DFT results

Ga₂Ni₂YC [P4/mmm]; HISS; density of states within about 0.2 eV of the Fermi level: 0.289 states/eV per atom; shear modulus (Hill average): 84.81 GPa; Young's modulus (Hill average): 215.2 GPa; elastic constant C11: 270.4 GPa; elastic constant C12: 105.8 GPa; elastic constant C13: 100.4 GPa
HfZrPb [P4/nmm]; DFT (PBEsol); density of states within about 0.2 eV of the Fermi level: 0.700 states/eV per atom
MoHf₃ [Immm]; r2SCAN meta-GGA; density of states within about 0.2 eV of the Fermi level: 0.847 states/eV per atom; mean Fermi velocity: 3.902 10⁵ m/s
WVHf₂ [Fm3̄m]; r²SCAN+D3(BJ); density of states within about 0.2 eV of the Fermi level: 1.077 states/eV per atom; mean Fermi velocity: 3.964 10⁵ m/s; spin polarisation near the Fermi level: 25.51 %; largest spin moment on one atom: 2.417 μB
IrBaGe [P4/nmm], +3% biaxial strain in the (001) plane; HLE17; density of states within about 0.2 eV of the Fermi level: 0.631 states/eV per atom
Ni₄Cr [I4/m], on the lattice of MoNi4; r²SCAN+rVV10; density of states within about 0.2 eV of the Fermi level: 1.300 states/eV per atom
Ag₂La₂O₅ [C2/m]; DFT-LDA; density of states within about 0.2 eV of the Fermi level: 0.282 states/eV per atom
Al₂In₂As₃N [Amm2]; mBEEF; density of states within about 0.2 eV of the Fermi level: 0.104 states/eV per atom
Zn₄AgIrSi₂ [P6̄m2], on the lattice of IrRhZn4Si2; mBEEF; density of states within about 0.2 eV of the Fermi level: 0.230 states/eV per atom
ordered Zr₀.₂₅Ti₀.₇₅N [Pmmm]; HSE06 hybrid DFT; density of states within about 0.2 eV of the Fermi level: 0.309 states/eV per atom
τ-AlMn [P4/mmm]; HSE06 hybrid DFT; density of states within about 0.2 eV of the Fermi level: 0.337 states/eV per atom; spin polarisation near the Fermi level: -43.59 %; largest spin moment on one atom: 3.929 μB; vs measured: AlMn (τ, P4/mmm): ordered moment 1.94 μB (for Mn)
ScNbAs [P4/nmm]; AM05; density of states within about 0.2 eV of the Fermi level: 0.578 states/eV per atom
MoV₂TaP₄ [Pmm2]; DFT (PBEsol); density of states within about 0.2 eV of the Fermi level: 0.424 states/eV per atom; shear modulus (Hill average): 132.1 GPa; Young's modulus (Hill average): 326.2 GPa; Poisson's ratio (Hill average): 0.234; longitudinal speed of sound in a polycrystal: 7.117 km/s; transverse speed of sound in a polycrystal: 4.192 km/s
Nb2PtPd [P4/mmm]; rSCAN; density of states within about 0.2 eV of the Fermi level: 0.690 states/eV per atom
InRu₂Zr [Fm3̄m]; TM; density of states within about 0.2 eV of the Fermi level: 1.062 states/eV per atom; mean Fermi velocity: 2.887 10⁵ m/s
Mg₅Au [P6̄2m]; MS-B86bl; density of states within about 0.2 eV of the Fermi level: 0.274 states/eV per atom